Computed values

compound, symmetry, system, functional, remark, result
ZrSSe, C2/m, -, PBE, doubtful: it includes the strain energy of another functional's geometry, enthalpy of formation -1.47 eV atom⁻¹
SnGeSeTe, -, "two-dimensional (2D) nanosheet, ΔL/L_0 = +1.6% along the in-plane direction orthogonal to a shortest lattice vector, other dimensions clamped", HSE06@PBE, doubtful, electron affinity 3.10 eV
Mg4Ni3, C2/m, -3% biaxial strain in the (001) plane, LDA, -, D(E) averaged from about 0.2 eV below to about 0.2 eV above E_F 0.599 states/eV per atom
BiAsSe2Te, -, "sheet, on the lattice of BiSbSe2Te", PBEsol, doubtful, valence band maximum below the vacuum level 5.74 eV